Task: estimate the HSE06 result for Rb3SeO4H (P-43m) (on the lattice of Cs3SeO4H).
Answer: theoretical smallest valence-to-conduction band gap at the same k-point 4.723 eV